Computed values

Sn<sub>3</sub>Si<sub>3</sub>N<sub>8</sub> (Pm); PBEsol+D3(BJ); Si<sub>3</sub>N<sub>4</sub>–Sn<sub>3</sub>N<sub>4</sub> mixing energy (P63/m endmembers as reference) 115.8 meV/atom